{"formula": "W₅Mo₇", "sg": "C2/m", "xc": "HISS", "remark": "doubtful", "DOS within ~0.4 eV of EF [states/eV per atom]": 0.345}
{"formula": "(11-20)-oriented Cs₄BeP₂ surface", "sg": "R-3m", "case": "thickness t = 14.9 Å", "xc": "PET-MAD-S 1.6 (machine-learned potential)", "surface energy per unit area [J/m2]": 0.29}
{"formula": "(11-20)-oriented Cu₃Al surface", "sg": "P3m1", "case": "thickness t = 5.3 Å", "xc": "PET-MAD-S 1.6 (machine-learned potential)", "surface energy per unit area [J/m2]": 1.53}
{"formula": "Au₂AgSn", "sg": "P4/mmm", "case": "neutral Au-site vacancy, 32-atom supercell, referenced to the pure elements", "xc": "DFT-r2SCAN", "E_form [eV]": 0.50}
{"formula": "Rb2O", "sg": "R-3m", "case": "(11-20) surface, 8.3 Å film", "xc": "DFT-PBEsol", "surface energy per unit area [J/m2]": 0.26}
{"formula": "(110)-oriented Y₃ScAg₂ surface", "sg": "P4/mmm", "case": "thickness t = 10.1 Å", "xc": "HSEsol", "DOS within ~0.2 eV of EF [states/eV per atom]": 0.749}
{"formula": "Ba₂Au₂Al₆Si₃", "sg": "I4mm", "xc": "r2SCAN+SOC", "DOS within ~0.4 eV of EF [states/eV per atom]": 0.300}
{"formula": "Nb₈Ni₃Pt", "sg": "C2/m", "xc": "DFT-HSE06", "formation energy per atom [eV atom⁻¹]": -0.18}